Simulation summary

crystal	case	functional	remark	result
slab model of the orthorhombic Pca21 HfO<sub>2</sub> (011) surface (free-standing, 12 cation layers)	uncapped clean surfaces, c-axis polar	PBEsol on r2SCAN+rVV10 geometries	not checked against measurements; it may have no barrier to the lower form; only metastable	vacuum-level shift on going from the negatively to the positively polarised face -2.72 eV
slab model of the orthorhombic Pca21 ZrO<sub>2</sub> (101) surface (free-standing, 8 cation layers)	polar along c, each face with 3 NH in place of 3 O per 37 Å² surface cell, polarity labels refer to the as-cut slab	LDA on r2SCAN+rVV10 geometries	not checked against measurements; the film left that phase as it relaxed, and what it became depends on the search; sensitive to the arrangement of H	vacuum-level shift on going from the negatively to the positively polarised face 0.00 eV
slab model of the orthorhombic Pca21 Hf<sub>0.5</sub>Zr<sub>0.5</sub>O<sub>2</sub> (100) surface (free-standing, 6 cation layers)	polar along c, Hf and Zr ordered in alternate layers, after adsorption of 1 HCl on each face of the 26 Å² cell	HSE06 on r2SCAN+rVV10 geometries	not checked against measurements; sensitive to the arrangement of H	vacuum-level shift on going from the negatively to the positively polarised face -0.23 eV; change in ionization potential relative to the bare film (from the bulk VBM, averaged over both surfaces) 0.57 eV